Calculated properties

At the HSE12s level, GeS₅Sc₆ in C2/m, #12 shows a theoretical band gap of 0.00 eV.